Within LAK on r2SCAN geometries, an O atom (bonded to 2 In and 1 Ga; 2.99 Å from the defect) at interstitial H (charge -1; as a hydroxyl; nearest metals Ga at 2.3 Å, Zn at 2.6 Å, Ga at 2.7 Å, Ga at 3.0 Å and In at 3.6 Å) in amorphous InGaZnO4 of low density (5.24 g/cm³) (remark: such values missed their lab check; a learned potential made the glass; metals trap two of the electrons, and in HSE06 such forms are almost never as stable as charge +1) is found to have a quadrupole coupling C_Q of ¹⁷O of 3.91 MHz.